underdense amorphous InGaZnO4 of density 5.53 g/cm³, In atom (bonded to 4 O and 1 H; to 5 O without the defect; 1.91 Å from the defect) at an O vacancy holding two H (charge +2; as one H on metal and a hydroxyl; the missing O was bonded to 1 In, 1 Ga and 1 Zn; nearest metals Zn at 1.9 Å, In at 2.1 Å, Ga at 2.7 Å, Zn at 3.4 Å and Zn at 3.4 Å); DFT-r2SCAN (remark: not checked against measurements; a learned potential made the glass; without the cell's charged background, about 0.2 eV higher per unit of positive charge; with the core hole its sign may differ); initial-state In 1s core-level binding energy shift relative to the In average in the defect-free film: 0.35 eV; initial-state In 1s core-level shift (CLS) from the same atom's binding energy in the pristine structure: 0.29 eV